First-principles data

Formula; System; Method; Remark; Energy change from the stoichiometric interface (relative to N2 at 0 K, uncorrected) [eV per N added]
a shorted capacitor of wurtzite AlN (0001) between Ru(0001) electrodes; 8 cation planes thick, hcp Ru strained to fit the film, abrupt single-domain model, with 1/3 N added for each outermost cation at its top interface, polarized toward the top interface; LDA on r²SCAN+rVV10 geometries; "not checked against measurements; includes any change in the interface's reconstruction"; -1.49